Simulation summary

At the ωB97M-V//ωB97X-D3(BJ) level, the reaction MoO(OH)(g) + e⁻ → MoO⁻(g) + OH(g) (remark: not checked against measurements; a ground state's spin is unsure) shows a thermochemical threshold at 0 K of 3.77 eV.

According to r2SCAN ΔSCF on r2SCAN+rVV10 geometries, a C atom (in C9H24HfN3O3; bonded to 2 H, N and C; one of 2 alike) of the adsorbed product of the step O-Hf(NEtMe)3* + O3 → O-Hf(NEtMe)2(NMeCHMe-OOOH)* (earlier: Hf(NEtMe)4 binds at O-H and loses NEtMe as HNEtMe) on α-cristobalite SiO2(101) with 4.9 single silanols per nm² (coverage 0.61 per nm²) (remark: its lab check passed, but had no case like this; the product may have lower forms) has a C 1s binding energy (referenced to the vacuum level of the adsorbate-free surface, calibrated to one measured line) of 290.75 eV.

According to optB88-vdW//rev-vdW-DF2, the reaction SiH3Cl* → SiH3* + Cl* on Si-terminated ZrSi2(021) (axes c < a < b) (remark: the same calculation in rev-vdW-DF2 missed its lab check; DFT didn't follow the whole path) has an activation energy from the adsorbed reactant of 0.17 eV and an apparent activation energy relative to the gas-phase reactant of -0.35 eV.

At the r2SCAN+rVV10//rev-vdW-DF2 level, the reaction HCO* → CO* + H* on Ru(0001) (remark: not checked against measurements) shows a reaction energy relative to isolated adsorbed species, without coadsorbate interactions of -1.10 eV.

According to r2SCAN + Boltzmann transport, bcc Mo(110) slab with one Ta adsorbate atom per surface supercell (surface cell area 112 Å²) (remark: this method missed its lab check) has a diffuse scattering fraction 1 - p (0 for specular scattering) of 0.429, a current-direction-averaged slope of film resistivity versus inverse thickness per surface, thick-film limit of 4.52 μΩ cm nm, a thickness-normalised excess resistivity Δρ·d for one surface of a thick film, current in the [001] direction of 5.38 μΩ cm nm, a thickness-normalised excess resistivity Δρ·d for one surface of a thick film, current in the [1$\bar{1}$0] direction of 3.65 μΩ cm nm, a diffuse scattering cross-section per defect, σ$_{diff}$ of 36.2 Å² and an increase in ρt over the clean surface, normalized to 1 defect per nm² of 3.82 μΩ cm nm.

According to ωB97M-V//ωB97X-D3(BJ), ZrF(OH)$_2$⁻(g) → Zr(OH)$_2$(g) + F⁻(g) (remark: not checked against measurements; a ground state's spin is unsure) has a dissociation energy at 0 K of 4.13 eV.

According to r2SCAN-D4/SMD//B3LYP-D4, the Ge(GeH$_3$)(SiH$_3$)(OH)-SiH$_3$ + CH3C(O)OOH reaction in water (Ge-Si bond oxidation, cluster model of SiGe) (multistep oxidation in 1 M etchant with 3 extra explicit solvent waters) (remark: this method missed its lab check; in ωB97M-V/SMD it lies below a neighboring minimum, so is no barrier from that side) has a free energy of the hydrogen-transfer transition state TS2 with respect to the isolated reactants at 25 °C of 50.1 kJ/mol.

According to ωB97M-V//ωB97X-D3(BJ), the conversion of gaseous Ta((CH$_3$)$_3$CN)(N(CH$_3$)$_2$)3 and H$_2$O into gaseous Ta((CH$_3$)$_3$CNH)(N(CH$_3$)$_2$)3(OH) via addition (remark: not checked against measurements) has an enthalpy change of the reaction at 298 K of -97.3 kJ/mol, a ΔG$_{rxn}$ (100 °C, 1 bar) of -41.8 kJ/mol, a ΔG$_{rxn}$ (200 °C, 1 bar) of -27.3 kJ/mol, a ΔG$_{rxn}$ (300 °C, 1 bar) of -13.2 kJ/mol and a ΔG$_{rxn}$ (400 °C, 1 bar) of 0.6 kJ/mol.

According to r2SCAN + T-matrix and Boltzmann transport, cobalt on the carbon site in 3C-silicon carbide (space group F$\bar{4}$3m) (q = +1, off-site relaxation to a geometry resembling Co_i + neighboring vacancy, w/o free-carrier scattering) (remark: this method missed its lab check on dopants that give free carriers; the defect's scattering is probably a little low; may not be converged in the phonon mesh; rough, as it's largely extrapolated to long waves) has a lattice part of the thermal conductivity at 300 K with 1 × 10²¹ defects per cm³ of 54.9 W m⁻¹ K⁻¹.

According to r2SCAN + T-matrix and Boltzmann transport, antimony on the indium site in zinc-blende indium phosphide (q = +2, n$_{def}$ = 1 × 10²⁰ cm⁻³, no scattering by free carriers) (remark: this method missed its lab check on dopants that give free carriers; the defect's scattering is probably a little low) has a lattice thermal conductivity κ$_L$ at 200 K of 59.8 W m⁻¹ K⁻¹, a lattice thermal conductivity κ$_L$ at 400 K of 30.2 W m⁻¹ K⁻¹ and a lattice thermal conductivity κ$_L$ at 600 K of 19.1 W m⁻¹ K⁻¹.

According to RPBE ΔSCF on r2SCAN+rVV10 geometries, a Cl atom (bonded to Si, and to Ni of the surface) of intact adsorbed Si2Cl6 on pristine (010) facet of Pnma NiSi (smallest lattice constant b) (coverage 0.89 × 10¹⁴ cm⁻²) (remark: its lab check passed, but had no case like this; the thin slab distorts; the surface is metastable, as it has a lower form; at best metastable, as a reacted form is lower) has an E$_B$(Cl 2p3/2) (E$_F$ = 0, calibrated to one experimental line) of 200.38 eV.

According to rev-vdW-DF2//r2SCAN+rVV10, the reaction MoOCl4 → MoOCl3* + Cl* at a full inhibitor layer of pyridine (bound by pyridine → C5H4N* + ½ H2; 4.5 per nm²) on bare TiN(100) slab (1.78 nm² surface unit cell) (remark: not checked against measurements; its electronic state is in doubt; the adsorbed precursor is ionized, so this holds only at about one per cell) has an activation barrier from the adsorbed state of 0.97 eV.